r²SCAN run on rhombohedral Cd3 K2 Tl1 (space group R-3m, #166) finished: atomic volume = 30.3 Å³ per atom